First-principles data

PBEsol ΔSCF on r2SCAN+rVV10 geometries gives a C atom (in C8H24N4Ta; bonded to 3 H and N; one of 8 alike) of the adsorbed product of the step O-H* + Ta(NMe2)5 → O-Ta(NMe2)4* + HNMe2 on amorphous Ta2O5 with 4.7 OH per nm² (coverage 0.79 per nm²) (remark: not checked against measurements; one small patch, and a learned potential made the glass; the surface is metastable, as it has a lower form; the product may have lower forms) a core-level C 1s binding-energy shift (relative to C bonded to 3 H and N in gaseous Ta(NMe2)5) of -0.98 eV.

HSE06 ΔSCF on r2SCAN+rVV10 geometries gives a C atom (in C5H15N2O3Sn; bonded to 3 H and N; one of 4 alike) of the adsorbed product of the step O-SnMe(NMe2)2* + O3 → O-Sn(NMe2)2(OOOMe)* (earlier: SnMe(NMe2)3 binds at O-H and loses NMe2 as HNMe2) on (101) face of alpha-cristobalite SiO2 carrying 4.9 hydroxyls per square nanometre as single silanols (coverage 0.61 per nm²) (remark: not checked against measurements; the product may have lower forms) a core-level C 1s binding-energy shift (relative to C bonded to 3 H and N in gaseous SnMe(NMe2)3) of 0.57 eV.

HSE06 ΔSCF on r2SCAN+rVV10 geometries gives a C atom (bonded to H and 2 C, and to Ge of the surface; one of 2 alike) of intact adsorbed Ru(EtCp)2 on bare Ge(100) in the p(2×2) buckled-dimer reconstruction (coverage 0.78 per nm²) (remark: not checked against measurements; partly dissociated, with a bond stretched by over 18%) a core-level C 1s binding-energy shift (relative to C bonded to H, 2 C and Ru in gaseous Ru(EtCp)2, the lower in binding energy of 2 such) of -0.69 eV.

RPBE ΔSCF on r2SCAN+rVV10 geometries predicts that a C atom (in C5H5Co; bonded to H, 2 C and Co; one of 5 alike) of the adsorbed product of the step Co(C5H5)(CO)* → Co(C5H5)* + CO* (earlier: CoCp(CO)2 dissociates at its bond to CO) on bare Cu(111) surface (coverage 1.14 per nm²) (remark: not checked against measurements; may be in another magnetic state; the product may have lower forms) has a core-level C 1s binding-energy shift (relative to C bonded to H, 2 C and Co in gaseous CoCp(CO)2, after adding the adsorbate-free surface's work function) of -2.23 eV.

HSE06 ΔSCF on r2SCAN+rVV10 geometries gives a C atom (bonded to 3 H and C; one of 2 alike) of intact adsorbed ZnEt2 on β-Si3N4(10-10) surface with 4.5 NH2 and 4.5 NH groups per nm² (coverage 0.76 per nm²) (remark: not checked against measurements) a core-level C 1s binding-energy shift (relative to C bonded to 3 H and C in gaseous ZnEt2) of -1.75 eV.

PBEsol ΔSCF on r2SCAN+rVV10 geometries gives a C atom (in C2H5O; bonded to 3 H and C) of reacted Si(OEt)4 (split into C6H15O3Si (on Hf and O) and C2H5O (on Hf)) on fluorinated monoclinic HfO2(001) with 7.6 × 10¹⁴ bridging F atoms/cm² (coverage 0.95 per nm²) (remark: not checked against measurements; one of several forms of this termination; the surface is metastable, as it has a lower form; other products may be lower) a core-level C 1s binding-energy shift (relative to C bonded to 3 H and C in gaseous Si(OEt)4) of -0.28 eV.

RPBE ΔSCF on r2SCAN+rVV10 geometries predicts that a C atom (in C12H29N3Ta; bonded to 3 H and C; one of 7 alike) of the adsorbed product of the step Ta(NtBu)(NEt2)3 → Ta(NtBu)(NEt2)2* + NEt2* on TiN(100) (clean surface) (coverage 0.86 per nm²) (remark: not checked against measurements; the product may have lower forms; the hole is probably overscreened in this small cell) has a core-level C 1s binding-energy shift (relative to C bonded to 3 H and C in gaseous Ta(NtBu)(NEt2)3, C-C 1.53 Å, after adding the adsorbate-free surface's work function) of -1.29 eV.

PBEsol ΔSCF on r2SCAN+rVV10 geometries predicts that a C atom (in C9H24N3Ti; bonded to 3 H and N; one of 3 alike) of the adsorbed product of the step O-H* + Ti(NEtMe)4 → O-Ti(NEtMe)3* + HNEtMe on OH-terminated anatase TiO2(001) (4.7 terminal OH nm⁻²) (coverage 0.78 per nm²) (remark: not checked against measurements; the real surface's full reconstruction is left out; the product may have lower forms) has a core-level C 1s binding-energy shift (relative to C bonded to 3 H and N in gaseous Ti(NEtMe)4, a mean over 4 such atoms) of -0.32 eV.

PBEsol ΔSCF on r2SCAN+rVV10 geometries predicts that a C atom (in C11H19O2; bonded to 4 C; one of 2 alike) of reacted 2,2,6,6-tetramethyl-3,5-heptanedione (enol) (split into C11H19O2 (on Mo) and H (on O)) on Mo(110), with half a layer of O in threefold hollows (2×1) (coverage 0.55 per nm²) (remark: not checked against measurements; other products may be lower) has a core-level C 1s binding-energy shift (relative to C bonded to 4 C in gaseous Hthd, a mean over 2 such atoms, after adding the adsorbate-free surface's work function) of -0.27 eV.

PBEsol ΔSCF on r2SCAN+rVV10 geometries gives a C atom (bonded to H, 2 C and Ru; one of 3 alike) of intact adsorbed (2,4-dimethylpentadienyl)(ethylcyclopentadienyl)ruthenium on RuAl(110) (clean surface) (coverage 1.00 per nm²) (remark: not checked against measurements; partly dissociated, with a bond stretched by over 18%) a core-level C 1s binding-energy shift (relative to C bonded to H, 2 C and Ru in gaseous Ru(EtCp)(dmpd), a mean over 3 such atoms, after adding the adsorbate-free surface's work function) of -0.48 eV.

PBEsol ΔSCF on r2SCAN+rVV10 geometries gives a C atom (bonded to 3 H and C; one of 4 alike) of intact adsorbed SiH3(NiPr2) on bare Si(100) in the p(2×2) buckled-dimer reconstruction (coverage 0.85 per nm²) (remark: not checked against measurements; at best metastable, as a reacted form is lower) a core-level C 1s binding-energy shift (relative to C bonded to 3 H and C in gaseous SiH3(NiPr2)) of -0.47 eV.

r2SCAN ΔSCF on r2SCAN+rVV10 geometries predicts that a C atom (bonded to H, N and 2 C; one of 2 alike) of intact adsorbed SiH3(NiPr2) on bare W(110) surface (coverage 0.88 per nm²) (remark: not checked against measurements; partly dissociated, with a bond stretched by over 18%; at best metastable, as a reacted form is lower; the hole is probably overscreened in this small cell; a charge-transfer final state, so the main line may lie higher) has a core-level C 1s binding-energy shift (relative to C bonded to H, N and 2 C in gaseous SiH3(NiPr2), after adding the adsorbate-free surface's work function) of -0.68 eV and a final-state (screening) part of the C 1s shift (relative to C bonded to H, N and 2 C in gaseous SiH3(NiPr2), after adding the adsorbate-free surface's work function) of -1.49 eV.

r2SCAN ΔSCF on r2SCAN+rVV10 geometries predicts that a C atom (in C2H7OSn; bonded to 3 H and Sn; one of 2 alike) of the adsorbed product of the step O-SnMe3* + H2O → O-SnMe2(OH)* + CH4 (earlier: SnMe4 binds at O-H and loses Me as CH4) on ZnO(0001) (wurtzite, hydroxylated, 5.6 bridging OH/nm²) (coverage 0.92 per nm²) (remark: not checked against measurements; the slab has an unscreened polarization field; the product may have lower forms) has a core-level C 1s binding-energy shift (relative to C bonded to 3 H and Sn in gaseous SnMe4) of -1.62 eV, an initial-state part of the C 1s shift (relative to C bonded to 3 H and Sn in gaseous SnMe4) of -0.48 eV and a final-state (screening) part of the C 1s shift (relative to C bonded to 3 H and Sn in gaseous SnMe4) of -1.14 eV.

PBEsol ΔSCF on HSE06 geometries gives a C atom (bonded to 3 Si at 1.84 to 1.85 Å; 2.3 Å from the defect's centre; 2.2 Å into the 4H-SiC from the interface) at a Si vacancy with added 2 H (charge -1; spin moment 1 μB; 2.1 Å into the 4H-SiC from the interface) in a stack of SiO2 on 4H-SiC(11-20) (remark: atoms' shifts narrowly missed their lab check; one small model of the interface; the mean of any spin-split line; includes a move of the unpaired electrons, which photoemission may not show) a core-level C 1s binding-energy shift (relative to the mean line inside the 4H-SiC without the defect) of -1.59 eV.

r2SCAN ΔSCF on r2SCAN+rVV10 geometries gives a C atom (bonded to H, 2 C and Hf; one of 5 alike) of intact adsorbed HfCp(NMe2)3 on bare Pt(111) surface (coverage 0.94 per nm²) (remark: not checked against measurements; the hole is probably overscreened in this small cell; a charge-transfer final state, so the main line may lie higher) a core-level C 1s binding-energy shift (relative to C bonded to H, 2 C and Hf in gaseous HfCp(NMe2)3, after adding the adsorbate-free surface's work function) of 1.01 eV and a final-state (screening) part of the C 1s shift (relative to C bonded to H, 2 C and Hf in gaseous HfCp(NMe2)3, after adding the adsorbate-free surface's work function) of -1.56 eV.

HSE06 ΔSCF on r2SCAN+rVV10 geometries predicts that a C atom (in a molecule with no bond to the surface; bonded to 3 H and C; one of 6 alike) of intact adsorbed Mo(NtBu)2(NMe2)2 on surface-hydroxylated (0001) α-Al2O3 (areal density of bridging OH = 15.3 nm⁻²) (coverage 0.73 per nm²) (remark: not checked against measurements) has a core-level C 1s binding-energy shift (relative to C bonded to 3 H and C in gaseous Mo(NtBu)2(NMe2)2) of -0.75 eV.

PBEsol ΔSCF on r2SCAN+rVV10 geometries gives a C atom (bonded to H, 2 C and Zr) of intact adsorbed ZrCp(NMe2)3 on bare CoSi2(111), ending in a Si-Co-Si trilayer (coverage 0.91 per nm²) (remark: not checked against measurements; partly dissociated, with a bond stretched by over 18%; a charge-transfer final state, so the main line may lie higher) a core-level C 1s binding-energy shift (relative to C bonded to H, 2 C and Zr in gaseous ZrCp(NMe2)3, after adding the adsorbate-free surface's work function) of -0.61 eV.

PBEsol ΔSCF on r2SCAN+rVV10 geometries gives a C atom (bonded to H and 2 C, and to Ru of the surface; one of 3 alike) of intact adsorbed ZrCp(NMe2)3 on bare Ru(0001) (coverage 0.99 per nm²) (remark: not checked against measurements; partly dissociated, with a bond stretched by over 18%) a core-level C 1s binding-energy shift (relative to C bonded to H, 2 C and Zr in gaseous ZrCp(NMe2)3, after adding the adsorbate-free surface's work function) of -0.42 eV.

RPBE ΔSCF on r2SCAN+rVV10 geometries gives a C atom (in C8H24N4Ta; bonded to 3 H and N; one of 8 alike) of reacted Ta(NMe2)5 (split into C8H24N4Ta (on Ni and Si) and C2H6N (on Ni and Si)) on clean NiSi(010) slab (Miller indices referred to the Pnma cell with b shortest) (coverage 0.44 per nm²) (remark: not checked against measurements; the thin slab distorts; the surface is metastable, as it has a lower form; other products may be lower; a charge-transfer final state, so the main line may lie higher) a core-level C 1s binding-energy shift (relative to C bonded to 3 H and N in gaseous Ta(NMe2)5, after adding the adsorbate-free surface's work function) of 0.29 eV.

PBEsol ΔSCF on r2SCAN+rVV10 geometries predicts that a C atom (bonded to 3 H and C) of intact adsorbed EtSH on Cu2O(111) (clean surface) (coverage 0.81 per nm²) (remark: not checked against measurements; another termination may be more stable; the surface is metastable, as it has a lower form) has a core-level C 1s binding-energy shift (relative to C bonded to 3 H and C in gaseous EtSH) of -0.53 eV.

PBEsol ΔSCF on r2SCAN+rVV10 geometries gives a C atom (bonded to H and 2 C; one of 3 alike) of intact adsorbed pyridine on hydroxylated monoclinic ZrO2(-111), with 4.5 bridging OH per nm² (coverage 0.75 per nm²) (remark: not checked against measurements) a core-level C 1s binding-energy shift (relative to C bonded to H and 2 C in gaseous pyridine, a mean over 3 such atoms) of -0.50 eV.

PBEsol ΔSCF on r2SCAN+rVV10 geometries predicts that a C atom (in C6H18N3Ti; bonded to 3 H and N; 5.1 Å above the adsorbate-free surface's top heavy atom; one of 5 alike) of reacted TiCp(NMe2)3 (split into C6H18N3Ti (on Si and Ti) and C5H5 (on Ti)) on clean C54 TiSi2(001) surface (coverage 0.64 per nm²) (remark: not checked against measurements; the thin slab distorts; the surface is metastable, as it has a lower form; other products may be lower; the hole is probably overscreened in this small cell; a charge-transfer final state, so the main line may lie higher) has a core-level C 1s binding-energy shift (relative to C bonded to 3 H and N in gaseous TiCp(NMe2)3, after adding the adsorbate-free surface's work function) of -0.87 eV.

PBEsol ΔSCF on r2SCAN+rVV10 geometries predicts that a C atom (in CH3; bonded to 3 H, and to In of the surface) of the adsorbed product of the step InMe3 → InMe2* + Me* on bare InP(110) (coverage 0.68 per nm²) (remark: not checked against measurements; the product may have lower forms) has a core-level C 1s binding-energy shift (relative to C bonded to 3 H and In in gaseous InMe3) of -1.53 eV.

PBEsol ΔSCF on r2SCAN+rVV10 geometries predicts that a C atom (in a molecule with no bond to the surface; bonded to O and Mo; one of 6 alike) of intact adsorbed Mo(CO)6 on InGaZnO4 (amorphous, 6.9 surface OH per nm²) (coverage 0.86 per nm²) (remark: not checked against measurements; one small patch, and a learned potential made the glass; the surface is metastable, as it has a lower form) has a core-level C 1s binding-energy shift (relative to C bonded to O and Mo in gaseous hexacarbonylmolybdenum) of -1.25 eV.

RPBE ΔSCF on r2SCAN+rVV10 geometries predicts that a C atom (in C5MoO5; bonded to O and Mo, and to Pd of the surface; one of 3 alike) of reacted Mo(CO)6 (split into C5MoO5 (on Pd) and CO (on Pd)) on bare Pd(111) surface (coverage 0.95 per nm²) (remark: not checked against measurements; other products may be lower) has a core-level C 1s binding-energy shift (relative to C bonded to O and Mo in gaseous hexacarbonylmolybdenum, after adding the adsorbate-free surface's work function) of -2.74 eV.

r2SCAN ΔSCF gives the Ti–F complex (Ti_Si–F_C) in 4H-silicon carbide (P6_3mc) (4H polytype, charge +3, on the C site with 4 Si at 1.88 to 1.90 Å and the Si site with 4 C at 1.88 to 1.89 Å, atom: C with 3 Si at 1.88 to 1.89 Å and 1 Ti at 1.96 Å, 2.0 Å from the defect) (remark: such values missed their lab check) a core-level C 1s binding-energy shift (relative to the same site in the perfect crystal) of 0.83 eV, a core-level C 1s binding-energy shift (relative to the mean over C's sites in the perfect crystal) of 0.80 eV, an initial-state part of the C 1s shift (relative to the same site in the perfect crystal) of 1.03 eV and a final-state (screening) part of the C 1s shift (relative to the same site in the perfect crystal) of -0.20 eV.

r2SCAN ΔSCF on r2SCAN+rVV10 geometries predicts that a C atom (bonded to H, 2 C and Mg; one of 7 alike) of intact adsorbed MgCp2 on bare GaAs(110) (coverage 0.74 per nm²) (remark: not checked against measurements; partly dissociated, with a bond stretched by over 18%) has a core-level C 1s binding-energy shift (relative to C bonded to H, 2 C and Mg in gaseous MgCp2) of -0.97 eV, an initial-state part of the C 1s shift (relative to C bonded to H, 2 C and Mg in gaseous MgCp2) of 0.47 eV and a final-state (screening) part of the C 1s shift (relative to C bonded to H, 2 C and Mg in gaseous MgCp2) of -1.44 eV.

HSE06 ΔSCF on r2SCAN+rVV10 geometries predicts that a C atom (in C9H24HfN3; bonded to 3 H and N; one of 3 alike) of the adsorbed product of the step N-H* + Hf(NEtMe)4 → N-Hf(NEtMe)3* + HNEtMe on AlN(10-10) slab with each top Al terminated by a single NH2 and each top N by a single H (coverage 1.08 per nm²) (remark: not checked against measurements; the product may have lower forms) has a core-level C 1s binding-energy shift (relative to C bonded to 3 H and N in gaseous Hf(NEtMe)4, a mean over 4 such atoms) of -1.58 eV.

RPBE ΔSCF on r2SCAN+rVV10 geometries predicts that a C atom (bonded to 3 H and N; one of 6 alike) of intact adsorbed ZrCp(NMe2)3 on bare Ir(111) surface (coverage 0.98 per nm²) (remark: not checked against measurements; at best metastable, as a reacted form is lower) has a core-level C 1s binding-energy shift (relative to C bonded to 3 H and N in gaseous ZrCp(NMe2)3, after adding the adsorbate-free surface's work function) of -0.15 eV.

HSE06 ΔSCF on r2SCAN geometries predicts that the Si–Al complex (Si_C–Al_C) in cubic diamond (carbon) (charge +1, atom: C with 3 C at 1.52 to 1.54 Å and 1 Si at 1.79 Å, 1.8 Å from the defect) (remark: such values missed their lab check; one k-point can split like atoms by about 0.3 eV) has a core-level C 1s binding-energy shift (relative to the perfect crystal) of -0.68 eV.

PBEsol ΔSCF on r2SCAN+rVV10 geometries predicts that a C atom (in C4H10NSi; bonded to 2 H, N and C; one of 2 alike) of reacted SiH3(NEt2) (split into C4H10NSi (on Rh) and 3 × H (on Rh)) on bare Rh(111) surface (coverage 1.01 per nm²) (remark: not checked against measurements; other products may be lower; the hole is probably overscreened in this small cell) has a core-level C 1s binding-energy shift (relative to C bonded to 2 H, N and C in gaseous SiH3(NEt2), after adding the adsorbate-free surface's work function) of -0.54 eV.